Computed values

With MACE-MPA-0 (machine-learned potential), we obtain for LuTaO4 [P21, no. 4] a bulk elastic modulus of 191 GPa.